ZrTiAs [I4/mmm] / HSE06 / calculated energy gap: 0.00 eV